r2SCAN run on SrSn2Se5 (C2/c), no spin finished: E_form = -0.88 eV/atom
r2SCAN run on Cu5Ti5Ta4VO25 (P2_1) finished: volume per atom = 13.4 Å³ per atom
r2SCAN+U run on NiTiSiO5 (P21/c) finished: density ρ = 3.98 g cm⁻³, decomposition energy (negative if stable) = 27 meV atom⁻¹
r2SCAN run on Mn3CoGe2 (P-6m2) finished: volume per atom = 13.6 Å³ per atom
HSE06 run on Na3AgPd2Te4 (Pmn21) finished: computed minimum vertical gap between the valence and conduction bands = 1.54 eV
r2SCAN run on Mn2Fe3(001) (Cmme) finished: electron work function = 3.93 eV
the RPA on a second structure type (on r2SCAN's orbitals) run on SrHgS2 (R-3m) finished: relative energy of the chalcopyrite polymorph in the random-phase approximation = 109 meV atom⁻¹, absolute RPA energy difference relative to the chalcopyrite structure = 109 meV atom⁻¹
r2SCAN+DMFT at 600 K with a fixed double counting, paramagnetic run on CoRh3Zn4 (Im-3m), double counting: fixed, bands: r2scan, kelvin: 600 finished: paramagnetic DMFT band gap = 0.0 eV, largest dynamically screened local magnetic moment along a single axis in the paramagnetic phase (DMFT) = 1.10 μ_B, highest DMFT-calculated instantaneous local moment along the quantization axis = 1.56 μ_B
r2SCAN+rVV10 run on KHgP (P6_3/mmc) finished: computed bandgap energy = 0.00 eV
r2SCAN run on PtSc2O5 (C2/c), without spin polarization finished: E_form = -2.62 eV/atom
HSE06 run on Sr3VO5 (I4/mcm) (remark: the magnetic order is undecided) finished: highest magnetic moment on any atom = 0.75 μ_B, net magnetization = 0.09 T, lowest energy among non-FM spin configurations, referenced to FM = 0.0 meV per magnetic atom
r2SCAN+rVV10 run on Zn3NiTe5 (P1) finished: highest magnetic moment on any atom = 0.58 μ_B, net magnetization = 0.00 T, absolute value of the spin polarization at E_F = 0.00 %, lowest energy among non-FM spin configurations, referenced to FM = -14 meV per magnetic atom
r2SCANh run on anatase-type ZrO2 finished: magnetic moment = 0.00 μB/atom
r2SCAN run on Sm4SeS3 (C2/m) (remark: 4f moments left out) finished: magnetic moment = 0.00 μB/atom
r2SCAN run on Lu4TiN5(001) (I4/m) finished: electron work function = 2.10 eV
r2SCAN+rVV10 run on Co2NiGa2 (I4/mmm) finished: density ρ = 8.96 g cm⁻³, decomposition energy (negative if stable) = 59 meV atom⁻¹, cohesive energy (E_coh) = 4.39 eV/atom, D(E_F) = 0.74 per eV per atom